Compound	Symmetry	Theory	Volume [Å³ per atom]
KBr₂Cl	#129	r²SCAN	36